gas-phase reaction NbCl5(NMe3) → NbCl5 + NMe3; ωB97M-V//PBE0-D3(BJ) (remark: not checked against measurements); G(products) − G(reactants) at 298 K and 1 bar: 47 kJ/mol; G(products) − G(reactants) at 500 K and 1 bar: 14 kJ/mol; G(products) − G(reactants) at 700 K and 1 bar: -17 kJ/mol